Computed values

Calculations on C28H26Cu2N6S4 (P-1) with r²SCAN+rVV10 shifted to the HSE06 gap yield a refractive index n at 37° from [100] (λ = 589 nm) of 1.68, a refractive index n at 48° from [010] (λ = 589 nm) of 1.93 and a n(589 nm) at 18° from c of 2.36.